Calculated properties

1. SnGe9 (Imm2, No. 44): PET-OMat-S (machine-learned potential) atomic volume 25.1 Å³/atom
2. CdTiPAs (R3m, No. 160), +1% biaxial strain in the (0001) plane: DFT-PBEsol (remark: without LO-TO splitting) highest phonon wavenumber at q = 0 (without LO–TO splitting) 426 cm^-1